Q: What does PBE+D3(BJ) give for a sheet of 2H-SnS2 in P-3m1 (3 layers)?
A: The VBM depth below vacuum is 6.66 eV.
Measurements on SnS2 (P-3m1) find an ionisation energy of 6.44 eV (single crystal, 300 K, slight surface contamination, possible band bending, XPS).

Task: estimate the LDA result for a free-standing 2D crystal of boron nitride in P-6m2, #187 (2 ML) (remark: doubtful).
Answer: VBM depth below vacuum 6.15 eV